| Compound | System | Theory | Remark | Interatomic distance from the attacked Si center to the leaving-group F [Å] | Si···F separation of the attacked centre and the guest molecule's F [Å] | Separation between the incoming molecule's F and the transferred H [Å] | Internuclear distance r from the migrating H to the leaving-group F [Å] |
|---|---|---|---|---|---|---|---|
| 7 at.% F-doped silica glass (SiOF) modeled as Si36F8O68 | reaction Si-F + HF → Si-F + HF of one molecule with one Si-F bond, at one 1.59 Å bond picked for a low product, with the attacked Si bonded to 1 F and 3 O, and the leaving F to 1 Si, with the molecule beside it, before it reacts | r²SCAN+rVV10 | the glass is a bond-switching model | 1.62 | 4.20 | 0.94 | 1.66 |